compound	theory	work of separation (WoS) [J/m²]	minimum interfacial distance [Å]	interface dipole Δ [eV]
Fm-3m SrF2(110) on Pnma YScO3(001)	r2SCAN+rVV10	1.06	2.24	-1.88